Calculated properties

Al2CdS3Se [P1], Cl incorporated on the Se sublattice, site fraction 1/5
functional: HSE06
computed maximum bandgap in the neighbourhood of the Fermi energy: 3.213 eV
computed occupied-unoccupied gap: 0.000 eV

ordered In0.25Ga0.75P0.75As0.25 [Pm]
functional: HSE06
isotropic shear modulus μ (Hill approximation): 47.54 GPa
modulus of elasticity (Hill average): 117.6 GPa
polycrystalline Poisson's ratio ν (Hill average): 0.237
empirically predicted hardness HV: 7.179 GPa
polycrystalline longitudinal elastic wave velocity vl: 5.479 km/s
aggregate shear-wave velocity VS: 3.217 km/s

Sn3Ge7Si6 [Cm], neutral Ge-on-Si antisite (site 6 of 6), 48-atom cell, from the pure elements
functional: GAM
remark: doubtful: it includes the strain energy of another functional's geometry
E_f: -0.04 eV

GaNi7P2(100) surface [I4/mmm], 5.4 Å thick layer
functional: r2SCAN
specific surface energy: 1.86 J/m²

V7Ge(100) surface [I4/mmm], 4.2 Å thick layer
functional: r2SCAN
specific surface energy: 2.40 J/m²

GeS2 [I-42d], Ir incorporated on the Ge sublattice, site fraction 1/10
functional: r2SCAN
energy of substitution: 2.22 eV

TcUC2(001) surface [Pnma], 11.0 Å thick layer
functional: r2SCAN+SOC
remark: doubtful: it includes the strain energy of another functional's geometry
specific surface energy: 2.76 J/m²

Bi4La5Sb [Immm]
functional: MACE-MPA-0 (machine-learned potential)
cell volume per atom: 36.8 Å3/atom

La2YScO6 [P21/c], (010) surface, 5.9 Å film
functional: PBEsol
computed band gap: 3.21 eV

Sn2BaRb2Se4 [C2/m]
functional: SevenNet-l3i5 (machine-learned potential)
formation energy per atom: -1.06 eV/atom

In8Au3Pd2(010) surface [Cmmm], 13.0 Å thick layer
functional: r2SCAN
mean NN distance: 2.742 angstrom
film thickness measured between the outermost atomic centers: 12.19 angstrom
shortest interatomic distance: 2.586 angstrom

ordered LiInS0.5Te1.5 [C2], I incorporated on the Te sublattice (site 1 of 2), site fraction 1/12
functional: N12
remark: doubtful: it includes the strain energy of another functional's geometry
energy of substitution: 0.66 eV

SnGa3Mg4Sr4 [Pm]
functional: LAK
electronic density of states near the Fermi level (within about 0.4 eV): 0.551 states/eV per atom

TiFeP [P-62m], (10-10) surface, 10.2 Å film
functional: PBEsol+DMFT
largest persistent d-electron local moment in the paramagnet: 1.594 Bohr magnetons
largest instantaneous d-shell moment m_inst: 2.206 Bohr magnetons

RuWO5 [Pmma], N substituting for O (next to 2 Ru), 1 in 20
functional: PBEsol
remark: doubtful: the average over energy may be far from the value at the Fermi level itself, and can even change the other way
electronic density of states near the Fermi level (within about 0.4 eV): 0.240 states/eV per atom

ordered Sn0.5Ge0.0625Si0.4375 [P-4], Ga incorporated on the Sn sublattice (site 2 of 4), site fraction 1/16
functional: PET-OMAD-S (machine-learned potential)
energy of substitution: -0.07 eV

KNa3Cu4S4 [C2/m]
functional: PBEsol
formation energy per atom: -0.68 eV/atom

Hf3Zr2Mn [Cmmm]
functional: HSE06
computed band gap: 0.00 eV

Rb2GeF6 [P63mc], neutral F vacancy (5-fold site), simulation box of 36 atoms
functional: r2SCAN+D3(BJ)-ATM
total magnetic moment per cell: 1 Bohr magnetons
largest on-site spin moment: 0.166 Bohr magnetons

ordered W0.2Mo0.8S0.8Se1.2, Br incorporated on the Se sublattice (site 1 of 6) in a sheet, site fraction 1/12
functional: PBEsol
remark: doubtful
total magnetic moment per cell: 0.333 Bohr magnetons
largest on-site spin moment: 0.077 Bohr magnetons

ScYNa2Se4 [P2/m], neutral Y on the Na site (site 1 of 2), 32-atom supercell, referenced to the pure elements
functional: AM05
remark: doubtful: it includes the strain energy of another functional's geometry
E_f: -0.38 eV

GaAlS2Se [Cm]
functional: PBEsol+D3(BJ)
remark: doubtful: it includes the strain energy of another functional's geometry
formation energy per atom: -0.82 eV/atom

AlAuNb4C2(11-20) surface [P-6m2], 7.8 Å thick layer
functional: HSE06
workfunction: 3.64 eV

CoRu2Mo(11-20) surface [P-6m2], 4.0 Å thick layer
functional: r2SCAN
specific surface energy: 2.61 J/m²